When the (001) surface plane of Pd3TiO5 [P2/m, #10] is calculated with learned potential, on a structure that it relaxed and DFT didn't, the E_ads(H) from an ML potential on its own relaxed geometry without DFT relaxation is -0.63 eV, the adsorption energy of H2O predicted by a machine-learned interatomic potential on its own optimized structure, with no DFT optimization is -1.04 eV and the MLIP-predicted ΔE_H* − ΔE_H2O* on a structure relaxed with the MLIP only is 0.41 eV.